Calculations on CGaNSc3 (P-3m1) with r2SCAN yield an ε″ (interband, 3 eV) of 6.9 and an ε″ (interband, 5 eV) of 7.3.
With r2SCAN, we obtain for Ca5Ni4 (C2/m) a bulk resistivity times mean free path along the axis where the product is largest of 34.6 ×10⁻¹⁶ Ω m².
With r²SCAN+rVV10, we obtain for C16H17N3O2 (P-1) a C 2p orbital occupancy per atom of 2.8, a carbon 2p band centre (filled states only, valence band top at zero) of -4.60 eV, a H 1s orbital occupancy per atom of 0.7, a hydrogen 1s band centre (filled states only, valence band top at zero) of -5.80 eV, an O 2p orbital occupancy per atom of 4.7 and an oxygen 2p band centre (filled states only, valence band top at zero) of -3.03 eV.
With HSE06, we obtain for Ba2CaCl6 (Immm) a theoretical lowest direct bandgap of 6.54 eV and a theoretical energy gap including spin-orbit interaction of 6.54 eV.
Calculations on Rb2HfH6 (Ama2) with r2SCAN yield a stiffness matrix element C44 of 20.6 GPa, a stiffness matrix element C55 of 7.0 GPa and a stiffness matrix element C66 of 17.9 GPa.
With r²SCAN+rVV10 shifted to the HSE06 gap, we obtain for K2Se4SiZn (Fddd) a photon energy hν at the 1 per micron onset of direct absorption of 3.87 eV, a theoretical absorption onset energy minus bandgap of 0.29 eV, a photon energy hν at the 10 per micron onset of direct absorption of 4.13 eV, an α at 589 nm (direct transitions only) of 0.00 per μm and an ideal solar cell efficiency for a 0.5 μm thick absorber with direct absorption only of 0.2 %.
Calculations on BaAg6Al4 (P-6m2) with r2SCAN yield a Ba 5p orbital occupancy per atom of 6.0, a normalized first moment of the occupied Ba 5p projected density of states about E_F of -13.30 eV, an Ag 4d orbital occupancy per atom of 9.8, a normalized first moment of the occupied Ag 4d projected density of states about E_F of -5.31 eV, an Al 3p orbital occupancy per atom of 2.6 and a normalized first moment of the occupied Al 3p projected density of states about E_F of -2.98 eV.
Calculations on K2P2PdS6 (Pnma) with r²SCAN+rVV10 yield a slope of E_g versus pressure of -93.8 meV/GPa, a theoretical hydrostatic deformation potential of the gap (dE_g/dlnV) of 1.61 eV, a theoretical rate of change of the minimum vertical gap with the natural logarithm of volume of 1.61 eV and a bulk modulus of 17.1 GPa.